Simulation summary

At the DFT-HSE06 level, the BaFeCoP2(100) surface (I-4m2) (film thickness 3.7 Å) (remark: doubtful: it includes the strain energy of another functional's geometry) shows a surface energy of 0.70 J m-2.
At the PET-MAD-S 1.6 (machine-learned potential) level, the TlAuI6(100) surface (C2/m) (film thickness 14.4 Å) shows a surface energy of 0.14 J m-2.
At the r2SCAN+SOC level, the Ca2Pt2Cd(010) surface (Immm) (film thickness 11.6 Å) (remark: doubtful: it includes the strain energy of another functional's geometry) shows a surface energy of 1.11 J m-2.
According to PET-OMAD-S+D3(BJ) (machine-learned potential), the (100) surface of Hg5S2Te3 (I-4m2) (6.7 Å film) (remark: doubtful: the cell's symmetry or starting geometry may have kept it from a lower structure) has a surface energy of 0.40 J m-2.
At the DFT-HSE06 level, the Mn3Pt(311) surface (Pm-3m) (film thickness 5.4 Å) (remark: doubtful: it includes the strain energy of another functional's geometry) shows a surface energy of 0.08 J m-2.
According to DFT-r2SCAN, the Ti3ZnN(10-10) surface (P6_3/mmc) (film thickness 4.9 Å) has a surface energy of 2.12 J m-2.
At the MACE-MPA-0 (machine-learned potential) level, the CoNi3Cu4(11-20) surface (R3m) (film thickness 6.2 Å) shows a surface energy of 2.03 J m-2.
According to MS-PBEl, the Pb5CdS6(10-10) surface (P-3m1) (film thickness 10.7 Å) (remark: doubtful: it includes the strain energy of another functional's geometry) has a surface energy of 0.32 J m-2.
At the SOGGA level, the WCu4Al3(110) surface (P4/mmm) (film thickness 9.7 Å) (remark: doubtful: it includes the strain energy of another functional's geometry) shows a surface energy of 1.62 J m-2.
According to PET-OMat-S (machine-learned potential), the NpBr3(0001) surface (P6_3/m) (film thickness 8.7 Å) has a surface energy of 0.00 J m-2.
According to PBEsol+SOC, the Rh3CoGa4(110) surface (P4/mmm) (film thickness 4.2 Å) (remark: doubtful: it includes the strain energy of another functional's geometry) has a surface energy of 1.77 J m-2.
At the DFT-r2SCAN level, the Ti2InN(11-20) surface (R3m) (film thickness 7.6 Å) shows a surface energy of 1.90 J m-2.
At the DFT-HSE06 level, the VFeGa(110) surface (I4mm) (film thickness 6.0 Å) (remark: doubtful: it includes the strain energy of another functional's geometry) shows a surface energy of 1.90 J m-2.
According to r2SCAN+SOC, the Ti3Mo2Zn(101) surface (P4/mmm) (film thickness 6.0 Å) (remark: doubtful: it includes the strain energy of another functional's geometry) has a surface energy of 2.40 J m-2.
According to DFT-PBEsol, the V5Ge(100) surface (Cmmm) (film thickness 8.2 Å) has a surface energy of 2.56 J m-2.
According to DFT-r2SCAN, the Ba2Sr4Bi3O2(101) surface (I4/mmm) (film thickness 9.9 Å) has a surface energy of 0.57 J m-2.